First-principles data

MgZrCo2Ni2 (#44), (1+1) SL
functional: EAM (force field)
average volume per atom: 14.0 Å^3/atom

Mg3ZnS4 (P-43m)
functional: GGA-PBEsol
average volume per atom: 21.7 Å^3/atom

Sr2MnZnO2S2 (#156)
functional: GGA-PBEsol
average volume per atom: 19.1 Å^3/atom

Ca2Rh2SiGeN2 (#11), (2+2) SL
functional: GGA-PBEsol
average volume per atom: 15.9 Å^3/atom

RhAuCd2In2 (#99), (1+1) SL
functional: r2SCAN-L
average volume per atom: 22.7 Å^3/atom

Fe3Co3Ni2 (#13), (2+2) SL
functional: PET-OMat-S (machine-learned potential)
average volume per atom: 11.2 Å^3/atom

SrSnN2 (I-42d)
functional: PET-OMat-S (machine-learned potential)
average volume per atom: 17.6 Å^3/atom

Hf3GeN (#63)
functional: r²SCAN
average volume per atom: 16.0 Å^3/atom